Calculated properties

cubic Cu1 Sb1 Sn1(110) surface (F-43m), 9.1 Å slab
functional: DFT (r2SCAN)
surface energy: 0.46 J/m2

monoclinic Cd1 O3 Sn1 Zn1(010) surface (P2₁/m), 6.6 Å slab
functional: DFT-PBEsol
surface energy: 0.62 J/m2

tetragonal Co1 Cr1 Ti2(110) surface (P4/mmm), 8.4 Å slab
functional: DFT (LDA)
remark: doubtful: it includes the strain energy of another functional's geometry
surface energy: 2.75 J/m2

MgZr2N3 (Pnma), (001) surface, 9.5 Å film
functional: hybrid DFT (HSE06)
remark: doubtful: it includes the strain energy of another functional's geometry
surface energy: 2.53 J/m2

Pt2Cu (I4/mmm), (001) surface, 11.2 Å film
functional: DFT-PBEsol
surface energy: 2.20 J/m2

tetragonal Br5 Cs2 Ni1(100) surface (I4mm), 15.0 Å slab
functional: HISS
remark: doubtful: it includes the strain energy of another functional's geometry
surface energy: 0.10 J/m2

tetragonal Ba1 Be2 N2(101) surface (I4/mcm), 7.0 Å slab
functional: r2SCAN+rVV10
remark: doubtful: it includes the strain energy of another functional's geometry
surface energy: 1.23 J/m2

orthorhombic Hg3 Se4 Sn1(010) surface (Pmn2₁), 15.0 Å slab
functional: DFT-PBEsol
surface energy: 0.11 J/m2

trigonal Mg2 Pd4 Sc3(10-10) surface (P-3m1), 7.9 Å slab
functional: DFT-PBEsol
surface energy: 1.41 J/m2

Mg3La4Ge (P4/mmm), (110) surface, 13.9 Å film
functional: DFT-PBEsol
surface energy: 0.85 J/m2

orthorhombic As1 Cd1 Na1(001) surface (Pnma), 12.0 Å slab
functional: r2SCAN+rVV10+SOC
remark: doubtful: it includes the strain energy of another functional's geometry
surface energy: 0.63 J/m2

SrPtAuSn2 (P4/nmm), (100) surface, 9.4 Å film
functional: PET-OMAD-S (machine-learned potential)
surface energy: 0.72 J/m2

rhombohedral Ba2 Rh2 Zn1(11-20) surface (R-3m), 4.4 Å slab
functional: DFT (LDA)
remark: doubtful: it includes the strain energy of another functional's geometry
surface energy: 0.92 J/m2

monoclinic Fe1 O6 Ta2(010) surface (C2/m), 5.6 Å slab
functional: hybrid DFT (HSE06)
surface energy: 1.03 J/m2

rhombohedral Al1 Hf2 N1(11-20) surface (R-3m), 7.9 Å slab
functional: DFT (r2SCAN)
surface energy: 2.04 J/m2

rhombohedral I3 In1 Sn1(11-20) surface (R-3), 8.0 Å slab
functional: SCAN
remark: doubtful: it includes the strain energy of another functional's geometry
surface energy: 0.09 J/m2

orthorhombic Cd3 S2 Se1(010) surface (Fdd2), 12.5 Å slab
functional: DFT (r2SCAN)
surface energy: 0.41 J/m2

Sc6SbSe5 (C2/m), (010) surface, 5.8 Å film
functional: hybrid DFT (HSE06)
remark: doubtful: it includes the strain energy of another functional's geometry
surface energy: 0.88 J/m2

tetragonal N1 Sc2(001) surface (I4₁/amd), 4.7 Å slab
functional: DFT (r2SCAN)
surface energy: 1.29 J/m2

trigonal Ba1 Fe1 H8 Mg2(10-10) surface (P-3m1), 3.9 Å slab
functional: HISS
remark: doubtful: it includes the strain energy of another functional's geometry
surface energy: 0.50 J/m2

monoclinic Al1 As2 In2 Sb1(010) surface (Cm), 10.8 Å slab
functional: optB86b-vdW
remark: doubtful: it includes the strain energy of another functional's geometry
surface energy: 0.62 J/m2

hexagonal B1 P1 Ta2(11-20) surface (P6₃/mmc), 8.3 Å slab
functional: DFT (r2SCAN)
surface energy: 3.25 J/m2

monoclinic As1 Au1 Sn1(100) surface (C2), 10.0 Å slab
functional: HISS
remark: doubtful: it includes the strain energy of another functional's geometry
surface energy: 0.60 J/m2

fluorite PaO₂(110) surface, 3.8 Å slab
functional: DFT-PBEsol
surface energy: 1.25 J/m2

rhombohedral Co5 Ir2(11-20) surface (R-3m), 3.9 Å slab
functional: DFT-PBEsol
surface energy: 2.92 J/m2

Cs2KRhF6 (Fm-3m), (110) surface, 6.4 Å film
functional: vdW-DF3-opt2
remark: doubtful: it includes the strain energy of another functional's geometry
surface energy: 0.45 J/m2

tetragonal Ba1 Ca1 La1(100) surface (P4/nmm), 3.9 Å slab
functional: hybrid DFT (HSE06)
remark: doubtful: it includes the strain energy of another functional's geometry
surface energy: 0.47 J/m2

tetragonal In1 Sc1 Zr1(100) surface (I4mm), 8.2 Å slab
functional: MACE-MPA-0 (machine-learned potential)
surface energy: 1.39 J/m2

trigonal Ac2 S2 Te1(11-20) surface (P-3m1), 7.3 Å slab
functional: DFT-PBEsol
surface energy: 0.73 J/m2

tetragonal Hf1 Nb1 Pd1(100) surface (P4/nmm), 6.8 Å slab
functional: r2SCAN+D3(BJ)-ATM+SOC
surface energy: 2.55 J/m2

Ga3NAsSb (Imm2), (010) surface, 5.9 Å film
functional: DFT-PBEsol
surface energy: 0.53 J/m2

tetragonal Mg2 Ti1 Zr2(110) surface (I4/mmm), 4.3 Å slab
functional: DFT-PBEsol
surface energy: 1.37 J/m2